{"formula": "6H-SiC", "case": "+0.8% biaxial strain in the (0001) plane", "xc": "DFT (r2SCAN)", "calculated band gap [eV]": 2.38, "experiment": "unstrained SiC (α (mainly 6H), P63mc): band gap = 2.86 eV (298 K)"}
{"formula": "BiScO2S", "sg": "P4mm, No. 99", "xc": "SevenNet-l3i5 (machine-learned potential)", "volume per atom [A^3/atom]": 18.1}